Calculations on a (10-10)-oriented AlPd$_6$La$_2$ surface [P-3m1, No. 164] (19.8 Å thick film) with rMS-RPBEl yield a work function Φ of 3.1 eV.
With GGA-PBEsol, we obtain for a (010) thin film of NiPt$_5$ (ca. 12 Å thick, outermost platinum exchanged for iridium) a work function Φ of 5.8 eV.
Calculations on a (100)-oriented Cu$_2$AgNi surface [I4/mmm, No. 139] (5.6 Å thick film) with LDA (remark: doubtful) yield a work function Φ of 5.0 eV.
With MVS, we obtain for a (110)-oriented ZnCuAuHf surface [F-43m, No. 216] (8.9 Å thick film) a work function Φ of 4.4 eV.
With HSE, we obtain for the (110) surface of SrMgLaIn [F-43m] (14.0 Å film) a work function Φ of 3.2 eV.
With vdW-DF-cx, we obtain for the (101) surface of Ta4NbIr5 [P4/mmm] (11.3 Å film) a work function Φ of 4.5 eV.
With r2SCAN+SOC, we obtain for the (110) surface of TaNbW2 [Fm-3m] (6.8 Å film) a work function Φ of 4.8 eV.
With GGA-PBEsol, we obtain for a (001)-oriented Ni$_2$GeSi surface [P2$_1$/m, No. 11] (17.0 Å thick film) a work function Φ of 4.5 eV.
With r2SCAN+D3(BJ), we obtain for a two-dimensional (2D) nanosheet of SnV$_2$ZrSe$_8$ [C2, No. 5] (thickness 1 layer) a work function Φ of 5.9 eV.
With HSE, we obtain for a (110)-oriented Zn$_4$La surface [Cmcm, No. 63] (5.3 Å thick film) a work function Φ of 3.5 eV.
With HSE, we obtain for a (001)-oriented Sn$_2$PdLa surface [Cmcm, No. 63] (6.9 Å thick film) a work function Φ of 4.0 eV.
Calculations on the (110) surface of MgScHfFe [P4mm] (8.6 Å film) with mTASK yield a work function Φ of 3.4 eV.